We ran rev-vdW-DF2 on the reaction CH3CH(CH3)NC(CH3)N* → CH3C(CH3)NC(CH3)N* + H* on Al/Ni-terminated NiAl(110) precovered with 12.8 Al per nm² (0.94 nm² cell) (remark: the surface itself rearranges) and found that its C–H distance in the transition state, breaking bond is 1.80 Å, its transition-state imaginary-mode wavenumber with immobile slab atoms, sign dropped is 518 1/cm, its net adsorbate charge at the transition state from Bader analysis is -1.90 e and its ZPE correction to E_a,fwd is -0.19 eV.
We ran rev-vdW-DF2 on the CCCHCHO + O → CCCHCO + OH reaction with all species adsorbed on Rh(100) and found that its C–H distance in the transition state, breaking bond is 1.40 Å, its d_TS(H-O), forming bond is 1.18 Å, its transition-state imaginary-mode wavenumber with immobile slab atoms, sign dropped is 1222 1/cm, its net adsorbate charge at the transition state from Bader analysis is -1.34 e and its ZPE correction to E_a,fwd is -0.12 eV.
When the reaction CH2C(O)O* → CHC(O)O* + H* on Pt(111) is calculated with rev-vdW-DF2, the C–H distance in the transition state, breaking bond is 1.52 Å, the transition-state imaginary-mode wavenumber with immobile slab atoms, sign dropped is 735 1/cm, the net adsorbate charge at the transition state from Bader analysis is -0.42 e and the ZPE correction to E_a,fwd is -0.14 eV.
We ran rev-vdW-DF2 on the reaction TiCpCl3* → Ti(cyclo[CCHCHCHCH])Cl3* + H* on Si-terminated C54-TiSi2(111) precovered with 3.7 N(CH3)2 per nm² (1.36 nm² cell) (remark: the layer rearranges into a higher form than its reference, and a lower one may exist) and found that its C–H distance in the transition state, breaking bond is 1.70 Å, its transition-state imaginary-mode wavenumber with immobile slab atoms, sign dropped is 795 1/cm, its net adsorbate charge at the transition state from Bader analysis is -1.08 e and its ZPE correction to E_a,fwd is -0.19 eV.
When CH3NH(ads) → CH2NH(ads) + H(ads) on HfSi(210) (Si termination, b < c < a setting) is calculated with rev-vdW-DF2, the C–H distance in the transition state, breaking bond is 1.74 Å, the transition-state imaginary-mode wavenumber with immobile slab atoms, sign dropped is 652 1/cm, the net adsorbate charge at the transition state from Bader analysis is -0.70 e and the ZPE correction to E_a,fwd is -0.20 eV.
When the reaction CH3NH* → CH2NH* + H* on Al/Ru-terminated RuAl(110) is calculated with rev-vdW-DF2, the C–H distance in the transition state, breaking bond is 1.54 Å, the transition-state imaginary-mode wavenumber with immobile slab atoms, sign dropped is 842 1/cm, the net adsorbate charge at the transition state from Bader analysis is -0.78 e and the ZPE correction to E_a,fwd is -0.16 eV.
When the reaction Ni(iPr-amd)2* → Ni(CH3CH(CH3)NC(CH2)NCH(CH3)CH3)(iPr-amd)* + H* on Ni/Si-terminated NiSi(111) precovered with 3.9 I per nm² (1.54 nm² cell, iPr-amd: N,N'-diisopropylacetamidinate) is calculated with rev-vdW-DF2 (remark: the barrier may be too high, as the path starts above the reactants' lowest state), the C–H distance in the transition state, breaking bond is 1.88 Å, the transition-state imaginary-mode wavenumber with immobile slab atoms, sign dropped is 430 1/cm, the net adsorbate charge at the transition state from Bader analysis is -0.31 e and the ZPE correction to E_a,fwd is -0.21 eV.
We ran rev-vdW-DF2 on the reaction MoCp2Cl2* → Mo(cyclo[CCHCHCHCH])CpCl2* + H* on Mo(110) precovered with 14.3 Al per nm² (1.75 nm² cell) and found that its C–H distance in the transition state, breaking bond is 1.33 Å, its transition-state imaginary-mode wavenumber with immobile slab atoms, sign dropped is 310 1/cm, its net adsorbate charge at the transition state from Bader analysis is -1.70 e and its ZPE correction to E_a,fwd is -0.17 eV.
When CH3* → CH2* + H* over Al/Co-terminated CoAl(110) already carrying 7.7 CH3/nm² (0.91 nm² cell) is calculated with rev-vdW-DF2, the C–H distance in the transition state, breaking bond is 1.68 Å, the transition-state imaginary-mode wavenumber with immobile slab atoms, sign dropped is 787 1/cm, the net adsorbate charge at the transition state from Bader analysis is -0.95 e and the ZPE correction to E_a,fwd is -0.14 eV.
We ran rev-vdW-DF2 on the reaction Ir(MeCp)(cod)* → Ir(cyclo[CCH2CH2CHCHCH2CH2CH])(MeCp)* + H* on Ir(100) (cod: 1,5-cyclooctadiene) and found that its C–H distance in the transition state, breaking bond is 1.56 Å, its transition-state imaginary-mode wavenumber with immobile slab atoms, sign dropped is 930 1/cm, its net adsorbate charge at the transition state from Bader analysis is 0.32 e and its ZPE correction to E_a,fwd is -0.20 eV.
We ran rev-vdW-DF2 on the elementary step CH3CH2CHC* → CH3CHCHC* + H* on the Al/Cu-terminated η2-CuAl(001) surface, with cell axes ordered b < c < a and found that its C–H distance in the transition state, breaking bond is 1.70 Å, its transition-state imaginary-mode wavenumber with immobile slab atoms, sign dropped is 906 1/cm, its net adsorbate charge at the transition state from Bader analysis is -2.01 e and its ZPE correction to E_a,fwd is -0.18 eV.
When the conversion of adsorbed Ru(acac)2(CO)2 into adsorbed Ru(CH3C(O)CHC(CH2)O)(acac)(CO)2 plus adsorbed H on Ru(0001) covered beforehand with 5.0 O per nm² (1.59 nm² cell, acac: acetylacetonate) is calculated with rev-vdW-DF2, the C–H distance in the transition state, breaking bond is 1.45 Å, the transition-state imaginary-mode wavenumber with immobile slab atoms, sign dropped is 813 1/cm, the net adsorbate charge at the transition state from Bader analysis is -0.71 e and the ZPE correction to E_a,fwd is -0.11 eV.
When the reaction Me-amd* → CH3NC(CH2)NCH3* + H* on Al/Cu-terminated θ-CuAl2(101) (Me-amd: N,N'-dimethylacetamidinate) is calculated with rev-vdW-DF2, the C–H distance in the transition state, breaking bond is 1.74 Å, the transition-state imaginary-mode wavenumber with immobile slab atoms, sign dropped is 921 1/cm, the net adsorbate charge at the transition state from Bader analysis is -1.50 e and the ZPE correction to E_a,fwd is -0.22 eV.
We ran rev-vdW-DF2 on the reaction CH3CH2CCHCCHCH* → CH3CHCCHCCHCH* + H* on Co/Si-terminated CoSi2(110) and found that its C–H distance in the transition state, breaking bond is 1.67 Å, its transition-state imaginary-mode wavenumber with immobile slab atoms, sign dropped is 806 1/cm, its net adsorbate charge at the transition state from Bader analysis is -2.34 e and its ZPE correction to E_a,fwd is -0.13 eV.
When the reaction CCHCHCHC* → CCHCHCC* + H* on Si-terminated Mo5Si3(110) is calculated with rev-vdW-DF2 (remark: the barrier may be too low, as DFT didn't follow the whole path; a much lower path may exist), the C–H distance in the transition state, breaking bond is 1.83 Å, the transition-state imaginary-mode wavenumber with immobile slab atoms, sign dropped is 617 1/cm, the net adsorbate charge at the transition state from Bader analysis is -3.05 e and the ZPE correction to E_a,fwd is -0.19 eV.
When the reaction Nb(CH3)3Cl2* → Nb(CH2)(CH3)2Cl2* + H* on Si-terminated NbSi2(10-12) precovered with 7.8 Cl per nm² (1.53 nm² cell) is calculated with rev-vdW-DF2 (remark: the layer has a lower arrangement that the search missed; the surface itself rearranges; the layer rearranges into a higher form than its reference, and a lower one may exist), the C–H distance in the transition state, breaking bond is 1.85 Å, the transition-state imaginary-mode wavenumber with immobile slab atoms, sign dropped is 309 1/cm, the net adsorbate charge at the transition state from Bader analysis is -1.36 e and the ZPE correction to E_a,fwd is -0.02 eV.